Computed values

HSE predicts that BaMgCuAs2 (I-4m2, No. 119) has a computed energy band gap of 0.00 eV.

r²SCAN predicts that a (10-10)-oriented surface of Y2ZrIr3 (P63/mmc, No. 194) (9.8 Å thick) has a surface energy σ of 1.86 J/m².

LAK predicts that the point defect Mo_{Se}⁰ (next to 2 Mo and 1 W) in a sheet of WMo2Se6 (27-atom simulation cell) (remark: doubtful) has an electron affinity (EA) of 3.83 eV.

r²SCAN gives MnAu5Cu6 (Immm, No. 71) an atomic volume of 14.4 Å³ per atom.